DFT results

Compound & Space group & Case & Theory & DOS within ~0.2 eV of E$_{F}$ [states/eV per atom] \\
\hline
tetragonal calcium rhodium germanide (CaRh$_{2}$Ge$_{2}$) & P4/nmm & (100)-oriented surface, 6.3 Å film & SOGGA & 0.540 \\